Computed values

With DFT (PBE), we obtain for orthorhombic In3Ga2PAs4 (Imm2) a volume of 26.6 Å³/atom.
With HSE06 hybrid DFT, we obtain for a sheet of TiSn2Se6 (remark: doubtful: the result may owe much to the strain of another method's geometry) an electron affinity of 5.67 eV.
With DFT (PBE), we obtain for trigonal MgZn5O6 (P-3m1) (-3% [11-20] uniaxial strain) a lattice constant a of 3.064 Å, a lattice constant c of 15.08 Å, a density of 6.194 g/cm³, a mean distance to the nearest neighbour of 2.129 Å, a shortest distance from O to its first shell of neighbours of 2.101 Å and a longest distance from O to its first shell of neighbours of 2.241 Å.
Calculations on delta-TiH2 (Fm-3m) (-2.25% biaxial strain parallel to (110), zero out-of-plane strain) with PET-OMat-S (machine-learned potential) (remark: without LO-TO splitting) yield a highest zone-center phonon frequency of 1340 cm-1.